Computed values

With EAM (force field), we obtain for Co<sub>3</sub>Pt<sub>3</sub>Cu in No. 8 (shear strain of +2.25% between the [001] and [010] directions) an energy relative to the unstrained cell of 1.687 meV/atom and a shear stress of 1.915 GPa.
With DFT-r2SCAN, we obtain for Ba3Sn2O7 in Cmmm (-1.6% biaxial strain in the (100) plane) an energy relative to the unstrained cell of 4.123 meV/atom and a mean in-plane stress, positive in tension of -2.410 GPa.
Calculations on TiGeO<sub>4</sub> in No. 82 ((001) in-plane biaxial strain of +1.5%) with rigid-ion Morse (force field) (remark: doubtful) yield an energy relative to the unstrained cell of 2.268 meV/atom and a mean in-plane stress, positive in tension of 1.086 GPa.
With PET-MAD-S 1.6 (machine-learned potential), we obtain for γ-ZrH in P42/mmc (-0.8% biaxial strain in the (001) plane) an energy relative to the unstrained cell of 0.752 meV/atom and a mean in-plane stress, positive in tension of -1.154 GPa.
With r2SCAN+D3(BJ), we obtain for Hf<sub>2</sub>Pt<sub>2</sub>S<sub>3</sub>Se<sub>5</sub> in No. 156 (ε = +2% along [1-100], all other strain components zero) an energy relative to the unstrained cell of 4.024 meV/atom and a uniaxial stress, positive in tension of 2.944 GPa.
Calculations on monoclinic InGaAl3Sb5 in Cm, #8 (under biaxial strain of -0.8% in the (001) plane) with GAM yield an energy relative to the unstrained cell of 1.114 meV/atom and a mean in-plane stress, positive in tension of -0.625 GPa.
With PET-OMat-S (machine-learned potential), we obtain for URuGa<sub>5</sub> in No. 123 (shear strain of +3.6% between the [110] and [001] directions) (remark: not the ground state) an energy relative to the unstrained cell of 5.821 meV/atom and a shear stress of 2.850 GPa.
Calculations on GaAl<sub>3</sub>P<sub>2</sub>As<sub>2</sub> in No. 38 ((010) in-plane biaxial strain of -2.4%) with PET-OMat-S (machine-learned potential) yield an energy relative to the unstrained cell of 12.24 meV/atom and a mean in-plane stress, positive in tension of -3.766 GPa.